First-principles data

* SnI2F2 [P2/c, no. 13]: HSE06 calculated band gap 2.00 eV
* BaCuCoO3 [C2/c, no. 15]: r²SCAN current spin polarization P (maximized over direction) 0.0 %, maximum altermagnetic splitting ΔE_max 0.00 eV, average altermagnetic spin splitting 0.000 eV, stabilization energy of the best altermagnetic state over the best non-altermagnetic state -1.5 meV per magnetic atom
* LiAlAsCl7 [P6_3mc, no. 186]: HSE06 calculated band gap 5.39 eV
* Li3P [Fm-3m, no. 225]: r²SCAN ΔHf -0.76 eV atom⁻¹
* Rb2NaTmCl6 [Fm-3m, no. 225]: r²SCAN0 mass density 3.27 g cm⁻³, E_hull (compound itself excluded from the hull) 10 meV/atom
* TiCrIr2B2 [P-62m, no. 189]: r²SCAN ΔHf -0.66 eV atom⁻¹
* Cs2NaWBr6 [Fm-3m, no. 225]: r²SCAN+rVV10 volume 32.3 Å³/atom
* BaEu2NiO5 [Immm, no. 71]: r²SCAN+U mass density 7.52 g cm⁻³
* Li2ZrCl6 [R-3, no. 148]: G0W0@r²SCAN calculated minimum direct gap minus fundamental gap from G0W0, excluding exciton binding 0.10 eV
* Ni6SnSb [Pmm2, no. 25]: r²SCAN volume 12.5 Å³/atom
* Re7B3 [P6_3mc, no. 186]: r²SCAN net spin moment 0.00 μB per atom
* Cr3C2N [R-3m, no. 166]: GGA-PBE calculated band gap 0.00 eV
* KFeHgAs [P4/nmm, no. 129]: r²SCAN ΔHf -0.34 eV atom⁻¹
* LuF3 [Cmcm, no. 63]: r²SCANh net spin moment 0.00 μB per atom
* Ti2Cd3C [P6_3/mmc, no. 194]: r²SCAN net spin moment 0.00 μB per atom
* K2LiAlP2 [Ibam, no. 72]: r²SCAN+rVV10 net spin moment 0.00 μB per atom